Computed values

the reaction Cu(acac)2* → Cu(acac)* + acac* on Al-terminated θ-CuAl2(001) precovered with 2.7 CH3CH(CH2)CH3 per nm² (1.83 nm² cell, acac: acetylacetonate) was studied in rev-vdW-DF2 (remark: the surface itself rearranges; the layer rearranges into a higher form than its reference, and a lower one may exist; the search may have missed a lower arrangement of the layer), where its Cu-O distance in the transition state (breaking bond) equals 3.40 Å, its magnitude of the transition state's imaginary frequency (rigid slab) equals 22 cm-1 and its net Bader charge on the adsorbate in the transition state equals -3.80 e.
Within rev-vdW-DF2, loss of the CH3N(CH3)CH2C(CH3)O ligand from Cu(CH3N(CH3)CH2C(CH3)O)* to the Cu(111) surface, leaving Cu* (remark: DFT didn't follow the whole path) is found to have a Cu-O distance in the transition state (breaking bond) of 2.98 Å, a magnitude of the transition state's imaginary frequency (rigid slab) of 36 cm-1, a net Bader charge on the adsorbate in the transition state of -0.03 e and a zero-point correction to the forward barrier of -0.03 eV.